First-principles data

compound	symmetry	system	method	E_vac − E_VBM [eV]
orthorhombic Fe2 Mn1 O4 (1 3 0) surface	Cmcm	-	r2SCAN+U	4.80
tetragonal Br1 H4 P1 (1 0 0) surface	P4/nmm	-	r2SCAN+rVV10	6.03
BaMnO2	Imma	(001) surface	DFT (r2SCAN)	2.57
orthorhombic Mg2 O4 Si1 (2 0 1) surface	Cmmm	-	DFT (r2SCAN)	5.94
Rb3Li(O2)4	I4/mmm	(112) surface	DFT (r2SCAN)	4.22
cubic Al1 O4 P1 (2 1 0) surface	P-43m	-	DFT (r2SCAN)	7.66
orthorhombic Ba1 Cs2 Se5 Ti1 (0 1 1) surface	Pnma	-	r2SCAN+rVV10	3.92
orthorhombic Ca2 O4 Si1 (1 0 1) surface	Pbam	-	DFT (r2SCAN)	4.28
orthorhombic La2 O3 (1 0 0) surface	Pnma	-	DFT (r2SCAN)	5.36
monoclinic Na2 Ni1 O4 Si1 (1 1 1) surface	P2/m	-	DFT (r2SCAN)	3.63
orthorhombic Fe1 K1 O2 (1 0 2) surface	Pbca	-	DFT (r2SCAN)	2.84
cubic Ca1 F6 Ti1 (1 0 0) surface	Fm-3m	-	DFT (r2SCAN)	9.69
triclinic Ge1 H1 Si2 (1 1 0) surface	P-1	-	DFT (r2SCAN)	4.93
Bi2Sb2TeSe5	P-1	(001) surface	r2SCAN+rVV10	5.71
tetragonal As2 Ge1 Pb1 (1 0 2) surface	I-42d	-	r2SCAN+rVV10	4.91
cubic O8 Po1 W2 (1 0 0) surface	Fd-3m	-	DFT (r2SCAN)	7.93
CdTiN2	I41/amd	(100) surface	DFT (r2SCAN)	3.87
trigonal Ba5 Fe4 K1 Mg1 O19 Rb1 W2 (11-20) surface	P3m1	-	DFT (r2SCAN)	4.41
baddeleyite (ZrO2)	-	(1 1 -1) surface plane	DFT (r2SCAN)	6.83
rhombohedral B6 Sb1 (10-11) surface	R-3m	-	r2SCAN+rVV10	5.63
BiInO3	Cmc21	(130) surface	DFT (r2SCAN)	5.24
Mg2AsN3	Cmc21	(100) surface	DFT (r2SCAN)	4.49
monoclinic Al1 F2 K1 Li2 O10 Si4 (0 0 1) surface	C2	-	r2SCAN+rVV10	5.88
orthorhombic Al1 Cs4 Cu1 Te4 (0 1 0) surface	I222	-	DFT (r2SCAN)	2.86